Calculated properties

With WC+SOC, we obtain for ScZnGaSi (#47) (on the lattice of ScZnGaAl) a DOS within ~0.2 eV of EF of 0.444 states/eV per atom.
With r2SCAN meta-GGA, we obtain for VWP2 (Imm2) a DOS within ~0.2 eV of EF of 0.482 states/eV per atom, a mean Fermi speed of 4.090 10⁵ m/s, a direction-averaged ωp of 4.139 eV and a direction-averaged resistivity scaling figure of merit (ρ0λ) of 13.12 10⁻¹⁶ Ω m².